First-principles data

rev-vdW-DF2//r2SCAN+rVV10 predicts that the etch step CH3F(g) → CH3 (on 1 O) + F (on 2 Hf) (CH3F breaking its C-F bond) on bare m-HfO2(001) surface (1.06 nm² slab cell) (remark: not checked against measurements; the surface is metastable, as it has a lower form) has an energy of adsorption before the reaction step (negative if bound) of -0.73 eV and a ΔE_rxn (separated reactants → product) of -2.43 eV.
rev-vdW-DF2//r2SCAN+rVV10 predicts that the etch step (*O)2Si(OH)2 + H3PO4(g) → (*O)Si(OH)2(OPO(OH)2) + *OH (H3PO4 breaking the Si-O back bond; once the site has reacted with 1 H2O) on amorphous SiO2 with a surface OH density of 4.1 nm⁻² (Si site, reactant r(Si-O) = 1.61, 1.63, 1.63, 1.63 Å, rupture of the 1.63 Å bond, A_cell = 1.45 nm²) (remark: not checked against measurements; one patch of a glass that a learned potential made; one site of one small amorphous model; the surface is metastable, as it has a lower form) has an energy change on adsorption of the intact reactant (negative if bound) of -1.40 eV, a ΔE (separated reactants → product) of -0.92 eV and a reaction energy ΔE at the best site identified (product minus isolated reactants) of -1.14 eV.